{"compound": "Si(100)-(2×1), with one OH and one H on each dimer, and every OH on the same side of the row", "system": "surface Si atom (bonded to 3 Si, and to Cl of the adsorbate; 1.6 Å below the adsorbate-free surface's top heavy atom) beside reacted BCl3 (split into BCl2HO (with OH from the slab, with no bond to the surface) and Cl (on Si)), coverage 0.85 per nm²", "method": "r2SCAN on r2SCAN+rVV10 geometries", "remark": "other products may be lower", "Bader effective charge of silicon in the ground state [e]": 0.53, "Si Bader charge (core-hole state, incl. hole charge) [e]": -0.56}
{"compound": "amorphous SiO2 surface at a coverage of 4.1 OH per nm²", "system": "surface Si atom (bonded to 3 O, and to F of the adsorbate; 3.6 Å below the adsorbate-free surface's top heavy atom) beside reacted WF6 (split into F5W (on O) and F (on Si)), coverage 0.69 per nm²", "method": "r2SCAN on r2SCAN+rVV10 geometries", "remark": "one small patch, and a learned potential made the glass; the surface is metastable, as it has a lower form; other products may be lower", "Bader effective charge of silicon in the ground state [e]": 3.24, "Si Bader charge (core-hole state, incl. hole charge) [e]": 3.54}